Calculated properties

rearranged fluorine-terminated β-Ga$_2$O$_3$(010) slab (terminal and bridging F) after HF adsorption at 1.5 molecules nm⁻², A = 1.37 nm² per surface cell by r²SCAN+rVV10 (remark: a rebuilt layer, which a real surface needn't reach) → shift of the vacuum level from the unmodified surface, relative to the potential deep in the slab -0.25 eV
Sc-substituted wurtzite AlN (41.7% cation-site substitution), zero stress, one Al$_{28}$Sc$_{20}$N$_{48}$ special quasirandom structure (SQS) by r²SCAN+rVV10 → mass density 3.414 g/cc, effective polar phonon frequency normal to the c axis 603 cm-1, effective frequency of polar phonons polarized along c 467 cm-1
Pd3P in Pnma, r2SCAN structure, axes c < a < b by LAK + Boltzmann transport with a constant mean free path (remark: the same calculation in r2SCAN missed its lab check) → ordinary Hall coefficient for B ∥ a and ω$_{cτ}$ ≪ 1 at 295 K (R$_H$ < 0 for electrons) 0.894 ×10⁻¹⁰ m³/C, normal Hall coefficient at 295 K (low field along b, negative for n-type conduction) -1.69 ×10⁻¹⁰ m³/C, ordinary Hall coefficient R$_0$ in the low-field limit (T = 295 K, H ∥ c, negative for electrons) -1.74 ×10⁻¹⁰ m³/C, low-field ordinary Hall constant at 295 K, averaged over field directions (positive if hole-like) -0.843 ×10⁻¹⁰ m³/C
the gas-phase ion-pair formation e⁻ + ZnEt2(NMe3) → ZnEt(NMe3)⁺ + C2H5⁻ + e⁻ by ωB97M-V//ωB97X-D3(BJ) (remark: not checked against measurements) → E$_{th}$ (thermochemical, 0 K) 7.80 eV
Al–O scission reaction between HCl and a water-solvated aluminum silicate cluster (Al(OH)$_2$(H$_2$O)-OSi(OH)$_3$), route starting with metal binding of the new group, in 1 M pre-associated etchant with 3 extra explicit solvent waters by PBE0-D3(BJ)/SMD//B3LYP-D4 (remark: this method missed its lab check; includes the metal's uptake of water; the metal may hold too few waters; forms with a further bridge, which can be much lower, were left out) → G(reactant complex) − G(separated reactants) at 25 °C -35.0 kJ/mol, Gibbs energy of activation Δ‡G for TS1 measured from the isolated reactants (formation of the Al-Cl bond, 25 °C) -18.1 kJ/mol, Gibbs free energy of the first intermediate (bond intact, new non-water ligand on the metal) relative to the separated reactants at 25 °C -35.4 kJ/mol, free energy of the hydrogen-transfer transition state TS2 with respect to the isolated reactants at 25 °C 4.3 kJ/mol, ΔG of the second intermediate vs. separated reactants (bond intact, new ligand other than H2O on the metal, 25 °C) 1.6 kJ/mol, Gibbs free energy of TS3 (Al-O bond cleavage) relative to the separated reactants at 25 °C 15.1 kJ/mol
pristine Si$_{0.5}$Ge$_{0.5}$(100) in the p(2×2) asymmetric-dimer configuration, recoil ejection of Ge from the surface, kick along the outward normal to the Ge atom, which has 2 Ge-Ge and 1 Ge-Si bonds to the surface and is outermost, 1.22 nm² cell at 0 K, one trajectory after a recoil of 7.518 eV by r²SCAN molecular dynamics → restoring force F acting on the recoiling Ge atom at 131.34 fs 0.89 eV/Å, restoring force F acting on the recoiling Ge atom at 171.09 fs 0.45 eV/Å
diamond cubic Si in Fd-3m, Ga migration by the vacancy mechanism, path: the lowest for long-range travel, on Si's site, paired with a vacancy of Si, charge -1 by r2SCAN (remark: this method missed its lab check) → lowest eigenvalue of the saddle-point elastic dipole tensor relative to the orientation-averaged ground state (positive for lattice expansion) -20.1 eV, middle principal value of the elastic dipole difference between the transition state and the orientational average of the ground state, positive for expansion -3.7 eV, largest principal value of the saddle-point elastic dipole tensor relative to the orientationally averaged ground-state dipole tensor (positive for lattice expansion) -1.8 eV
low-density amorphous structure of InGaZnO$_4$ at 5.53 grams per cubic centimetre, Zn atom (bonded to 4 O; 3.73 Å from the defect) at an O vacancy (charge +2; the missing O was bonded to 2 Ga and 3 Zn; nearest metals Zn at 2.1 Å, Ga at 2.2 Å, Zn at 2.4 Å, Zn at 2.4 Å and Ga at 2.8 Å) by HSE06 on r²SCAN geometries (remark: such values missed their lab check; a learned potential made the glass; includes a lasting rearrangement of the glass; the sign means little, as η is near 1) → electric quadrupole interaction constant C_Q(⁶⁷Zn) -17.5 MHz
HfO2 in Pca21, Zr on Hf's site, in its lowest form at each charge by HSE06 (remark: not checked against measurements) → relaxation volume of the defect with charge -1, electron chemical potential at the VBM 3.3 Å3, relaxation volume in charge state -1 with the Fermi level at the conduction band minimum 1.9 Å3
reaction Mo((CH3)3CN)2(N(CH3)2)2* → Mo(CH3C(CH2)(CH3)N)((CH3)3CN)(N(CH3)2)2* + H* on Mo(110) by rev-vdW-DF2 → d(C–H) at the transition state for the bond being cleaved 1.56 angstrom, magnitude of the TS imaginary frequency with the slab atoms held fixed 1118 cm-1, transition-state net Bader charge of the adsorbate -1.92 e, zero-point energy contribution to the forward activation barrier -0.18 eV
the third intermediate in the aqueous cleavage of the Si-O bond of SiF3-OB(OH)2 (a cluster model of borosilicate glass) by water (helped by H3PO4), 3 further explicit waters, etchant at 1 mol/L, associative path; at this point: adduct by B3LYP-D4/C-PCM → internuclear distance of the scissile Si–O bond to the leaving group 1.954 angstrom
bare (111) face of copper, reaction Hacac → C5H7O2* + H* (by C-H scission; Hacac = acetylacetone (enol)), slab cell with a surface area of 0.88 nm² by RPBE//r²SCAN+rVV10 (remark: r2SCAN+rVV10 missed its lab check on barriers) → activation barrier from the adsorbed state 1.58 eV, apparent barrier (transition state vs. separated reactants) 2.17 eV
gaseous WF(OH), name: fluoro(hydroxo)tungsten by ωB97M-V without VV10//ωB97X-D3(BJ) (remark: a ground state's spin is unsure) → molecular dipole moment 3.11 D
interstitial F in amorphous In-Ga-Zn-O with an In:Ga:Zn atomic ratio of 3:2:1, site where it relaxes to a fluoride ion in the -1 charge state, F coordinated to In (2.07 Å) and Zn (2.11 Å), Fermi level at the CBM, relative to ½F$_2$ by r2SCAN (remark: a learned potential made the glass; not checked against measurements; one site in one model) → E$_{form}$, charge state -1 -2.99 eV
gas-phase reaction ZrEt(NMe2)3 → Zr(NMe2)3 + Et by a collision-limit estimate on CCSD(T)//PBE0-D3(BJ) (remark: not checked against measurements) → log10 k$_∞$ (s⁻¹), upper bound, 200 °C -12.1, log10 k$_∞$ (s⁻¹), upper bound, 300 °C -6.6, log10 k$_∞$ (s⁻¹), upper bound, 400 °C -2.8
a-Si$_3$N$_4$ slab carrying 4.3 F and 4.3 NH per nm² of surface, etch step (*N)3SiF + HF(g) + NH3(g) → (*N)2SiF2 + *NH + NH3(g) (HF breaking the Si-N back bond, with NH3 as the proton's relay), at the Si atom initially bonded to one F (1.58 Å) and three N (1.73, 1.77, 1.80 Å), 1.80 Å bond cleaved, 1.16 nm² surface cell by r²SCAN+rVV10 (remark: one patch of a glass that a learned potential made; one site of one small amorphous model; the surface is metastable, as it has a lower form) → position of the slab's highest filled level prior to reaction, with the vacuum level set to zero -6.24 eV, lowest unoccupied level of the slab relative to the vacuum level before reaction -2.20 eV
gaseous Sb(SiH3), name: (silyl)antimony by CCSD(T)//ωB97X-D3(BJ) (remark: not checked against measurements) → vertical ionization energy 8.38 eV, IP_ad 8.25 eV, vertical electron affinity EA_v 1.55 eV, adiabatic EA 1.63 eV, anion vertical detachment energy 1.72 eV
reaction Rh(CH2CHCH2)3(g) + 21/2 H2(g) → Rh(s) + 9 CH4(g) by ωB97M(2) with measured sublimation enthalpies (remark: the same calculation in ωB97M-V missed its lab check) → heat of reaction at 298 K (ΔH) -9.68 eV
C40 TaSi$_2$ in P6$_2$22, geometry optimized at the r²SCAN level by r²SCAN + SOC → G/A (ballistic) across (0001) 0.332 ×10¹⁵ S/m², G/A (ballistic) across (10$\bar{1}$0) 0.358 ×10¹⁵ S/m², G/A (ballistic) across (11$\bar{2}$0) 0.371 ×10¹⁵ S/m², G/A (ballistic) across (10$\bar{1}$1) 0.383 ×10¹⁵ S/m²
gaseous Ge(NMe2), name: (dimethylamido)germanium by B2GP-PLYP-D3(BJ)//ωB97X-D3(BJ) (remark: not checked against measurements) → vertical ionization energy 6.45 eV, IP_ad 6.39 eV, vertical electron affinity EA_v 0.04 eV
wurtzite AlN in P6$_3$mc, lithium atom occupying an aluminum lattice site, q = -2, defect density 1×10²⁰ cm⁻³, RTA at 300 K, without phonon-carrier scattering by r²SCAN + T-matrix and Boltzmann transport (remark: this method missed its lab check on dopants that give free carriers; the defect's scattering is probably a little low) → 50% accumulation frequency of the lattice thermal conductivity 4.1 THz, mean free path below which phonons carry 50% of the heat 420 nm
gaseous CH2FI, name: fluoroiodomethane by B2GP-PLYP-D3(BJ)//ωB97X-D3(BJ) (remark: not checked against measurements; not a one-electron transition, so may not be a spectrum's first strong band) → vertical photodetachment energy of the anion (loosely associated fragments) 3.16 eV
bare (0001) face of ruthenium, reaction [C5H7O2]* + Ru(dmbd)(CO)3 → [C5H7O2]Ru(dmbd)(CO)2* + CO (Ru(dmbd)(CO)3 = tricarbonyl(2,3-dimethylbutadiene)ruthenium) at a full inhibitor layer of acetylacetone (enol) (bound by Hacac → C5H7O2* + ½ H2; 2.5 per nm²), less one molecule per cell,, 10 Pa gas pressure, 1.57 nm² cell by transition-state theory on optB88-vdW//r²SCAN+rVV10 (remark: not checked against measurements; from a constrained structure, not a true saddle; the products lie above the transition state; the top may be a constrained point on the way into the layer; with estimated vibrations) → base-10 logarithm of the unimolecular rate constant from the adsorbed state in s⁻¹ at 250 °C 8.5
tBuCOOH adsorbed on bare Cu2O(111), adsorbed without dissociation, 0.81/nm² by HSE06-D3//r²SCAN+rVV10 → adsorption energy (negative if bound) -1.88 eV
hydrogen transfer to the surface (Si$_2$H$_6$* → SiH$_3$SiH$_2$* + H*) on Si-terminated C54-TiSi$_2$(111) with an initial Br adatom density of 8.8 nm⁻², lateral cell area: 1.36 nm² by rev-vdW-DF2 (remark: the layer has a lower arrangement that the search missed; the surface itself rearranges; the search may have missed a lower arrangement of the layer; may include a further rebuilding of the surface; the layer is metastable) → d(Si–H) at the transition state for the bond being cleaved 1.93 angstrom, magnitude of the TS imaginary frequency with the slab atoms held fixed 880 cm-1, transition-state net Bader charge of the adsorbate -0.30 e, zero-point energy contribution to the forward activation barrier -0.06 eV
clean NiAl(110), surface Ni atom (bonded to 6 Al and 4 Ni, and to In of the adsorbate; 0.2 Å below the adsorbate-free surface's top heavy atom) beside intact adsorbed InCl3, areal coverage of 1.08 per square nanometer by r²SCAN ΔSCF on r²SCAN+rVV10 geometries (remark: its lab check passed, but had no case like this) → Ni 2p3/2 core-level binding energy (CLBE, Fermi-level reference, aligned to one measured peak) 853.07 eV, nickel 2p3/2 core-electron binding energy shift (ΔCEBE) from the same level in the substrate 0.19 eV, initial-state term of ΔE$_B$(Ni 2p3/2) relative to the substrate line 0.17 eV, Ni 2p3/2 core-level shift from the substrate line (final-state part only) 0.02 eV
zinc-blende GaAs in F$\bar{4}$3m, boron atom occupying a gallium lattice site, electrically neutral by r²SCAN + T-matrix (remark: not checked against measurements) → phonon frequency at the scattering resonance 3.7 THz
isolated neutral Na–In atom pair, most stable electronic state found, E = 0 for the dissociated atoms by scalar-relativistic LDA (remark: not checked against measurements) → interaction potential at an internuclear distance of 0.2 Å 9761.3 eV, interaction potential at an internuclear distance of 0.25 Å 5996.6 eV, interaction potential at an internuclear distance of 0.3 Å 3947.9 eV, interaction potential at an internuclear distance of 0.35 Å 2751.8 eV, interaction potential at an internuclear distance of 0.4 Å 1972.6 eV, interaction potential at an internuclear distance of 0.45 Å 1424.5 eV
clean Ge$_{0.875}$Sn$_{0.125}$(001)-(2×1), coherently strained to the Ge lattice constant (−1.9%), reaction AsH3(g) → AsH2* + H* (dissociative adsorption) at the two atoms of one dimer (bare Ge and bare Ge), lateral cell area of 2.56 nm² by HSE06-D3(BJ)//r²SCAN+rVV10 (remark: r2SCAN+rVV10 missed its lab check on barriers; one random arrangement of the alloy) → activation energy from the adsorbed state 0.80 eV, apparent activation energy (TS relative to the separated reactants) -0.13 eV, backward reaction barrier 1.66 eV
gas-phase reaction ZrF4 + H2O → ZrF3(OH) + HF by transition-state theory on ωB97M(2)//PBE0-D3(BJ) (remark: not checked against measurements; the saddle lies below the separated products; the barrier from the reactants' complex may be much higher) → base-10 logarithm of the per-molecule reaction rate in s⁻¹ at 200 °C and p(co-reactant) = 100 Pa 2.2, base-10 logarithm of the per-molecule reaction rate in s⁻¹ at 300 °C and p(co-reactant) = 100 Pa 2.4, base-10 logarithm of the per-molecule reaction rate in s⁻¹ at 400 °C and p(co-reactant) = 100 Pa 2.6
elemental Ir in bulk form in Fm-3m, etch reaction Ir(s) + 2 HCl(g) + 2 PMe3(g) → IrCl2(PMe3)2(g) + H2(g) by rev-vdW-DF2//r²SCAN+rVV10 (remark: only r2SCAN+rVV10 has a lab check's verdict) → total reaction energy per atom removed -0.97 eV
amorphous Al$_2$O$_3$ with 7.2 OH per 100 Å² of surface, reaction O-H* + Mo(MeCp)(CO)2(NO) → O-Mo(CO)2(NO)* + MeCpH (Mo(MeCp)(CO)2(NO) = dicarbonyl(methylcyclopentadienyl)(nitrosyl)molybdenum) at a full inhibitor layer of acetylacetone (enol) (bound by Hacac + OH* → C5H7O2* + H2O; 3.6 per nm²), 10 Pa gas pressure, 1.11 nm² cell by transition-state theory on optB88-vdW//r²SCAN+rVV10 (remark: not checked against measurements; a surface atom is drawn up, over an unknown barrier; an unconfirmed saddle; one patch of a glass that a learned potential made; the slab has a lower form; with estimated vibrations) → log10 of the net rate per site in s⁻¹ at 150 °C, ignoring competing reactions -23.8, log10 of the net rate per site in s⁻¹ at 250 °C, ignoring competing reactions -19.7, log10 of the net rate per site in s⁻¹ at 350 °C, ignoring competing reactions -16.9